Simulation summary

monoclinic Ga$_{2}$O$_{3}$, Nb-on-Ga substitution (Nb$_\text{Ga}$), defect charge +2, Ga site with CN = 6, host d(Ga–O) = 1.94–2.07 Å / r²SCAN / average partial charge from Bader analysis of 2 oxygen atoms 1.9 Å away from the defect center: -1.22 e / average partial charge from Bader analysis of 2 oxygen atoms 2.0 Å away from the defect center: -1.27 e / average partial charge from Bader analysis of 2 oxygen atoms 2.1 Å away from the defect center: -1.31 e / Bader partial charge q on one gallium atom lying 3.1 Å from the defect center: 2.00 e / average partial charge from Bader analysis of 3 gallium atoms 3.2 Å away from the defect center: 2.00 e / Bader partial charge q on one oxygen atom lying 3.3 Å from the defect center: -1.29 e
Si(100)-(2×1), with one OH and one H on each dimer, and every OH on the same side of the row, N atom (in C6H19N3Sn; bonded to 2 C and Sn; one of 2 alike) of reacted Sn(NMe2)4 (split into C6H19N3Sn (with H from the slab, on Si) and C2H6N (on Si)), coverage 0.85 per nm² / PBEsol ΔSCF on r²SCAN+rVV10 geometries (remark: its lab check passed, but had no case like this; other products may be lower) / binding energy E$_{b}$ of the nitrogen 1s level with respect to the vacuum level of the surface without adsorbates (calibrated to one measured line): 402.85 eV
amorphous In-Ga-Zn oxide (In:Ga:Zn = 1:2:1), O atom (bonded to 2 Ga and 2 Zn; 3.65 Å from the defect) at an O vacancy holding one H (charge -1; as H on metal; the missing O was bonded to 1 In, 2 Ga and 1 Zn; nearest metals Ga at 1.8 Å, In at 2.0 Å, In at 2.2 Å, Zn at 2.5 Å and In at 3.2 Å) / HSE06 on r²SCAN geometries (remark: such values missed their lab check; a learned potential made the glass; the structure isn't a minimum in HSE06; metals trap two of the electrons, and in HSE06 such forms are almost never as stable as charge +1; the sign means little, as η is near 1) / ¹⁷O quadrupolar coupling constant C_Q: 3.84 MHz
a-InGaZnO$_{4}$ at a low density of 4.75 g/cm³, O atom (bonded to 1 In and 2 Ga at 1.86 to 2.23 Å), sample 5, generated by quenching, no defect introduced / r²SCAN (remark: such values missed their lab check; a learned potential made the glass) / ¹⁷O quadrupolar coupling constant C_Q: 4.80 MHz / η (EFG): 0.48
amorphous Al2O3 with 7.2 OH per nm², carrying the product of Mo(cht)(CO)3 → Mo(cht)(CO)2* + CO, reaction Mo(cht)(CO)2* + H2 → Mo(cht)(CO)(H2)* + CO, 1.11 nm² cell / r²SCAN+rVV10 (remark: not checked against measurements; one patch of a glass that a learned potential made; the ligand could probably leave far faster unaided; the slab has a lower form) / E$_{a}$ from the adsorbed state: 1.90 eV / transition-state energy referenced to the reactants at infinite separation: 1.76 eV
amorphous In-Zn-O with In:Zn = 1:1, In atom (neighbours O at 2.06, 2.09, 2.11, 2.11 and 2.29 Å; nearest metal Zn at 3.10 Å; 2.42 Å from the defect) at an O vacancy (charge +1; the missing O was bonded to 3 In; nearest metals In at 2.2 Å, In at 2.2 Å, In at 2.4 Å, Zn at 3.2 Å and Zn at 3.4 Å) / r²SCAN (remark: not checked against measurements; a learned potential made the glass; it may ionize in a larger cell; this method's Ga and In couplings were 30 to 70% too small in two measured radicals; the isotropic part lacks core polarization; this form is never the stable one in HSE06) / isotropic part of the ¹¹⁵In hyperfine tensor: 156 MHz / weakest principal hyperfine coupling to the indium-115 nucleus: 150 MHz / principal ¹¹⁵In hyperfine coupling constant of intermediate magnitude: 151 MHz / ¹¹⁵In HFCC (largest-magnitude principal component): 167 MHz
Si$_{36}$F$_{8}$O$_{68}$ model of FSG (SiOF) containing 7 atom % F, reaction Si-O + H2 → Si-H + H-O of one molecule with one Si-O bond, in the pre-reactive complex for attack at Si in 4-fold O coordination, at a typical 1.62 Å bond to a leaving O that links 2 Si at an angle of 128° / r²SCAN+rVV10 (remark: the glass is a bond-switching model) / interatomic distance from the attacked Si center to the leaving-group O: 1.62 Å / r(Si_attacked–H_mol) for the molecule's attacking atom: 4.31 Å / d(H_attacking–H_transferred): 0.75 Å / distance between the leaving O and the transferred H: 3.32 Å
AlMe3 adsorbed on α-cristobalite SiO2(101) with 4.9 Si-H per nm², molecular adsorbate, areal density 0.61 nm⁻² / ωB97M-V//r²SCAN+rVV10 (remark: not checked against measurements; counts from the monomer, though the vapour can be largely dimers) / ΔE$_{ads}$ (negative means binding): -0.63 eV
(2×2)-O_fcc/Ir(111) at θ_O = 0.25, surface Ir atom (bonded to H and 9 Ir, and to Si of the adsorbate; 1.1 Å below the adsorbate-free surface's top heavy atom; one of 2 alike) beside reacted SiH3Cl (split into ClSi (on Ir and O), 2 × H (on Ir) and OH (with O from the slab, with no bond to the surface)), 0.98 nm⁻² coverage / r²SCAN ΔSCF on r²SCAN+rVV10 geometries (remark: its lab check passed, but had no case like this; other products may be lower) / binding energy of the Ir 4f7/2 photoemission line (zero at the Fermi level, calibrated using one measured line): 60.71 eV / ΔBE(Ir 4f7/2) vs. the substrate peak: -0.10 eV / initial-state Ir 4f7/2 chemical shift referenced to the substrate signal: -0.41 eV / screening component of the substrate-referenced iridium 4f7/2 binding-energy shift: 0.31 eV
CH$_{2}$NCH* ⟶ CH$_{2}$N* + CH* dissociation on the mixed Ru/Si-terminated (110) facet of RuSi (CsCl type) / optB88-vdW//rev-vdW-DF2 (remark: not checked against measurements) / reaction energy with each species adsorbed separately: -0.45 eV
non-crystalline SiCN hydrogenated to 39 at.% H (cell formula Si$_{36}$N$_{22}$C$_{28}$H$_{54}$), reaction Si-H + HCl → Si-Cl + H2 of one molecule with one Si-H bond, H bound to 1 Si is displaced from Si with 2 H and 2 C ligands, at a single representative 1.49 Å bond / PBE0-D3(BJ) on r²SCAN+rVV10 geometries (remark: barely checked against measurements; the glass is a bond-switching model; probably about 0.2 eV too low, to judge by coupled cluster on molecules) / relative TS energy ΔE$_{TS}$ (w.r.t. the gas-phase reactant and guest-free glass): 0.92 eV / energy barrier relative to the most stable pre-reaction complex at the bond: 1.53 eV
isolated Rh atom on a single MoS$_{2}$ layer, without surface reaction / rev-vdW-DF2 (remark: the same calculation in r2SCAN+rVV10 missed its lab check) / energy gain on adsorption of an isolated atom, E(slab) + E(free atom) − E(adatom/slab): 3.28 eV
O-vacancy center near the interface of a nitrided SiO$_{2}$ gate dielectric on polar-oriented 4H-SiC, 3.0 Å into the amorphous SiO2 from interface 1, the Si face, (0001), of 4H-SiC against nitrided SiO2, at a site bonded to 2 Si, Fermi level at the VBM of 4H-SiC, against O2 molecules / HISS (remark: one site in one model; a lower state of another sort isn't counted; not checked against measurements) / formation energy, charge state +2: 2.52 eV
bare Ru(0001) slab, intact adsorbed H2S, 0.99 nm⁻² coverage / r²SCAN on r²SCAN+rVV10 geometries (remark: at best metastable, as a reacted form is lower) / Φ (with adsorbate): 4.32 eV
gaseous SrBr, name: strontium monobromide / B2GP-PLYP-D3(BJ)//ωB97X-D3(BJ) (remark: not checked against measurements) / vertical IP: 5.65 eV / adiabatic ionisation energy: 5.62 eV / vertical EA: 1.10 eV / adiabatic electron affinity: 1.17 eV / vertical electron detachment energy of the anion: 1.17 eV
reaction Al(CH$_{3}$)$_{3}$Cl* + NiCl* → Al(CH$_{3}$)$_{2}$Cl* + Ni(CH$_{3}$)Cl* on the Al/Ni-terminated NiAl(110) surface / optB88-vdW//rev-vdW-DF2 (remark: this method puts whole depositions too far uphill) / reaction energy with each species adsorbed separately: -0.80 eV